| Compound | Space group | Case | Functional | Remark | Result |
|---|---|---|---|---|---|
| ordered HgSe0.5Te0.5 | #122 | Sb-on-Te substitution, substituted fraction x = 1/8 | DFT-PBEsol | - | ΔE_sub 0.9 eV |
| Nb2VAu2 | #139 | neutral vanadium-on-Au antisite, 25-atom cell, chemical potentials of the pure elements | PET-MAD-S 1.6 (machine-learned potential) | - | formation energy E_f 1.0 eV |
| CaNbBi2O8 | Cmmm | (010) surface, 3.6 Å film | DFT-HSE06 | doubtful: it includes the strain energy of another functional's geometry | surface energy 1.1 J m-2 |
| In2Ga2P3As | #6 | neutral Ga-on-P antisite (site 3 of 6), simulation box of 32 atoms | DFT (LDA) | - | calculated E_LUMO − E_HOMO 0.000 eV |
| Fr2AgInCl6 | #225 | Pb-on-In substitution, substituted fraction x = 1/4 | r²SCAN+rVV10 | doubtful | net spin magnetic moment per cell 0.250 μ_B; maximum atom-resolved spin moment 0.028 μ_B |
| BaSr3S4 | P4/mmm | - | PET-MAD-S 1.6+D3(BJ) (machine-learned potential) | - | K_0 52 GPa |
| MnCoGe | #194 | Ru-on-Co substitution, substituted fraction x = 1/12 | DFT-PBEsol | - | ΔE_sub 0.4 eV |
| FePd3Cu | Cmcm | (100) surface, 5.8 Å film | HISS | - | calculated VBM–CBM gap 0.0 eV |